{"compound": "rhombohedral InAlPAs", "space_group": "R3m, No. 160", "system": "silicon incorporated on the indium sublattice, on 1 of 7 sublattice sites", "method": "DFT-LDA", "energy of substitution [eV]": 0.74}
{"compound": "B3 AlP", "system": "gallium incorporated on the aluminum sublattice, on 1 of 16 sublattice sites", "method": "PET-OMAD-S+D3(BJ) (machine-learned potential)", "energy of substitution [eV]": 0.29}
{"compound": "monoclinic Sc₃GaN₄", "space_group": "Pm, No. 6", "system": "antimony incorporated on the nitrogen sublattice (next to 5 Sc), on 1 of 16 sublattice sites", "method": "MACE-MPA-0 (machine-learned potential)", "remark": "doubtful", "energy of substitution [eV]": 5.79}
{"compound": "trigonal InGa₂P₂As", "space_group": "P3m1, No. 156", "system": "germanium incorporated on the phosphorus sublattice (next to 3 Ga and 1 In), on 1 of 8 sublattice sites", "method": "PET-OMat-S (machine-learned potential)", "energy of substitution [eV]": 1.03}
{"compound": "Si2N2O", "space_group": "Cmc21", "system": "Se substituting for N, 1 in 12", "method": "GGA-PBE", "remark": "doubtful", "energy of substitution [eV]": 5.79}
{"compound": "In2Ga2Se3Te", "space_group": "P3m1", "system": "Cl substituting for Se (site 3 of 3), 1 in 12", "method": "PBE+D3(BJ)", "remark": "doubtful", "energy of substitution [eV]": 0.26}
{"compound": "Zn6S5Se", "space_group": "P3m1", "system": "Sb substituting for S (site 3 of 5), 1 in 20", "method": "SevenNet-0 (machine-learned potential)", "energy of substitution [eV]": 2.59}
{"compound": "MnP-type FeP", "space_group": "Pnma, No. 62", "system": "selenium incorporated on the phosphorus sublattice, biaxial ε∥ = +4.5% on (001), doping level 1/16", "method": "PET-OMat-S (machine-learned potential)", "energy of substitution [eV]": 1.18}
{"compound": "ScGaGeSiO7", "space_group": "P1", "system": "Sn substituting for Ge, 1 in 4", "method": "r2SCAN+rVV10", "energy of substitution [eV]": 0.54}
{"compound": "orthorhombic Ge₃Si", "space_group": "Pmn2₁, No. 31", "system": "indium incorporated on the silicon sublattice, on 1 of 8 sublattice sites", "method": "TPSS", "remark": "doubtful: it includes the strain energy of another functional's geometry", "energy of substitution [eV]": 0.72}
{"compound": "Fe7Co", "space_group": "Im-3m", "system": "Ni substituting for Co, 1 in 4", "method": "GGA-PBEsol", "energy of substitution [eV]": 0.28}
{"compound": "trigonal Mo₂STe₃", "space_group": "P3m1, No. 156", "system": "antimony incorporated on the tellurium sublattice (site 2 of 3), on 1 of 12 sublattice sites", "method": "vdW-DF2", "remark": "doubtful: it includes the strain energy of another functional's geometry", "energy of substitution [eV]": 1.19}